Compound & Symmetry & Case & Functional & Remark & Ionization energy [eV] \\
\hline
CoPSe & Pca21 & (010) surface, 11.1 Å film & r2SCAN meta-GGA & - & 5.46 \\
Al4AsSb3 & P3m1 & (11-20) surface, 8.5 Å film & r2SCAN meta-GGA & - & 5.34 \\
Cs2PdS2 & Cmc21 & (100) surface, 3.7 Å film & HSE06 hybrid DFT & - & 3.93 \\
AgBi3Br2O4 & Amm2, #38 & (110) surface plane, 3.9 Å thin film & HSE12 & - & 7.13 \\
AlAs4BGa2 & Cm, #8 & (010) surface plane, 7.7 Å thin film & r2SCAN meta-GGA & - & 5.30 \\
BeHgS2 & R3m, #160 & (11-20) surface plane, 3.7 Å thin film & HSE06 hybrid DFT & - & 6.91 \\
Cs2F5MoO & - & film with its surfaces parallel to the (100) planes, roughly 10 Å in thickness, corresponding to a {110} face of the cubic parent & DFT (PBEsol) & - & 4.25 \\
Hf2PtSe3Te3 & Cm & sheet, 2 layers & DFT-LDA & doubtful: the cells may differ in a second way, such as a distortion that only some of them made, so their differences needn't come from the stated change & 5.02 \\
La3NPBi & P21/m & (010) surface, 8.6 Å film & DFT (PBEsol) & - & 3.05 \\
Pt3S4Se4Sn & Cm, #8 & isolated sheet, 1L & DFT-LDA & doubtful & 5.99 \\
LiPbRhZr & F-43m, #216 & (110) surface plane, 9.2 Å thin film & r2SCAN meta-GGA & - & 3.05 \\
Li2ZrF6 & P-31m & (11-20) surface, 7.5 Å film & r2SCAN meta-GGA & - & 8.02 \\
CsUAuTe3 & Cmcm & (110) surface, 12.5 Å film & DFT (PBEsol) & - & 4.07 \\
Ba2F6Mg & P-3m1, #164 & (10-10) surface plane, 14.9 Å thin film & DFT (PBEsol) & - & 5.89 \\
At2Cd & - & isolated sheet & HSE06 hybrid DFT & - & 6.41 \\
CoI3 & R-3, #148 & isolated sheet, 3 layers thick & HSE12s+SOC & - & 5.66 \\
ordered Ga0.75Al0.25P0.5Sb0.5 & P3m1, #156 & (11-20) surface plane, 8.2 Å thin film & DFT (PBEsol) & - & 5.02 \\
MgZn4Se5 & I-4 & (100) surface, 9.0 Å film & DFT-LDA & - & 5.72 \\
S2Se4Sn2Zr & C2/m, #12 & isolated sheet, 1L & DFT-LDA & - & 6.07 \\
Pb5HgTe6 & C2/m & (010) surface, 20.3 Å film & DFT-LDA & - & 4.86 \\
Hg2STe2Zn & I-4m2, #119 & (100) surface plane, 4.3 Å thin film & HSE06 hybrid DFT & - & 5.55 \\
Cs2CeCl6 & Fm-3m & (111) surface, 6.1 Å film & DFT (PBEsol) & - & 7.05 \\
F6MnTi & Fm-3m, #225 & (001) surface plane, 4.0 Å thin film & r2SCAN+rVV10 & - & 7.00 \\
BaBiHgNa & F-43m, #216 & (110) surface plane, 11.3 Å thin film & r2SCAN+SOC & - & 3.08 \\